DFT results

Within r2SCAN meta-GGA, Ca2Cu2Zn (Immm) is found to have a ΔEf of -0.17 eV per atom. Mg(CH2N5)2·4H2O (P-1) was studied in r2SCAN+rVV10, where its ΔEf equals -0.55 eV per atom. Within r2SCAN meta-GGA, Mg4Au2Sn (R-3m) is found to have a ΔEf of -0.39 eV per atom. Within r2SCAN meta-GGA, YNi2Cu (R-3m) is found to have a ΔEf of -0.23 eV per atom. Tl2Ge2S5 (C2/c) was studied in r2SCAN+rVV10, where its ΔEf equals -0.48 eV per atom. Rb3In2Bi3 (Cmcm) was studied in r2SCAN+rVV10, where its ΔEf equals -0.43 eV per atom. Sc2CuGa3 (P3m1) was studied in r2SCAN meta-GGA, where its ΔEf equals -0.63 eV per atom. Na4Pm3TbS8 (R-3m) was studied in r2SCAN meta-GGA, where its ΔEf equals -2.11 eV per atom.